Mn3Ag3O4 (R-3m, no. 166); PBEsol (remark: not the ground state); mean density of states in a window of roughly ±0.2 eV centred on EF: 0.362 states/eV per atom; DOS spin polarization near EF: -72.12 %; elastic stiffness c11: 45.37 GPa; elastic stiffness c12: 43.79 GPa; elastic stiffness c13: 27.55 GPa; elastic stiffness c33: 62.99 GPa